First-principles data

tetragonal AgAu$_4$ [I4/mmm, no. 139], Ag$_{\mathrm{i}}^{0}$ center, 25-atom cell by r2SCAN+SOC => mean density of states in a window of roughly ±0.4 eV centred on E$_F$ 0.255 states/eV per atom
monoclinic AgAl$_7$Pt$_5$Ru$_2$ [Cm, no. 8], V$_{\mathrm{Pt}}^{0}$ center (site 5 of 5), 45-atom cell by r2SCAN+SOC => mean density of states in a window of roughly ±0.4 eV centred on E$_F$ 0.448 states/eV per atom
Zr2Pd2Cu2GaAl [P-4m2], In substituting for Pd, 25% In by LDA => mean density of states in a window of roughly ±0.4 eV centred on E$_F$ 0.340 states/eV per atom
tetragonal Ru$_6$TaTi [P4/mmm, no. 123], C$_{\mathrm{i}}^{0}$ center, 32-atom cell by AM05 => mean density of states in a window of roughly ±0.4 eV centred on E$_F$ 1.023 states/eV per atom